Calculations on the gas-phase dissociative electron attachment e⁻ + Hmmp → mmp + H⁻ (parent molecule: 1-methoxy-2-methyl-2-propanol, mmp: 1-methoxy-2-methyl-2-propoxyl radical) with r²SCAN-D4//ωB97X-D3(BJ) (remark: not checked against measurements) yield a thermochemical threshold energy at 0 K of 3.53 eV.
Calculations on cation–anion codoped Pca2₁ ZrO2 (Sc on 3.12% of cation sites, Cl on 1.56% of anion sites) (stress-free, one quasi-random Zr31ScO63Cl cell) with r2SCAN meta-GGA yield a mean static permittivity (at fixed strain) of 26.3, a static permittivity along the long axis a (at fixed strain) of 22.3, a static permittivity along b (at fixed strain) of 28.0 and a static permittivity along the polar axis c (at fixed strain) of 28.5.